Computed values

[transition-state theory on ωB97M-V//r²SCAN+rVV10] amorphous SiO2 with 4.1×10¹⁴ OH/cm², reaction GeH4 → GeH3* + H* (with the H going to the surface's O, opening one of the surface's Si-O bonds), 1.45 nm² slab cell, gas phase at 10 Pa (remark: r2SCAN+rVV10 missed its lab check on sticking probabilities; one patch of a glass that a learned potential made; the reference surface relaxed to a lower form; the slab has a lower form; with estimated vibrations): log10(k/s⁻¹) from the adsorbed state at 250 °C = -13.3